Computed values

- HfZrO4 in Pc, Ga on Hf's site, polar orthorhombic phase, Hf and Zr in alternate (001) planes, charge -1: r2SCAN (remark: such values missed their lab check, which had only other elements; the frozen core may make Hf's shifts 10 to 20% too large) initial-state Hf 4f core-level binding energy shift relative to the pristine crystal for an atom 3.5 Å from the defect center -0.14 eV, initial-state Hf 4f core-level binding energy shift relative to the pristine crystal for an atom 3.7 Å from the defect center -0.36 eV
- monoclinic HfO2, defect pair of a fluorine atom occupying an oxygen lattice site and a fluorine atom occupying an oxygen lattice site, q = -2, 3-fold coordinated O site, host O–Hf bond lengths 2.04–2.14 Å: r2SCAN (remark: such values missed their lab check, which had only other elements; the frozen core may make Hf's shifts 10 to 20% too large) initial-state Hf 4f core-level binding energy shift relative to the pristine crystal for an atom 1.9 Å from the defect center -1.15 eV, initial-state Hf 4f core-level binding energy shift relative to the pristine crystal for an atom 2.4 Å from the defect center 0.11 eV, initial-state Hf 4f core-level binding energy shift relative to the pristine crystal for an atom 2.5 Å from the defect center 0.19 eV, initial-state Hf 4f core-level binding energy shift relative to the pristine crystal for an atom 2.7 Å from the defect center -0.33 eV, initial-state Hf 4f core-level binding energy shift relative to the pristine crystal for an atom 3.7 Å from the defect center -0.70 eV, initial-state Hf 4f core-level binding energy shift relative to the pristine crystal for an atom 3.8 Å from the defect center -1.38 eV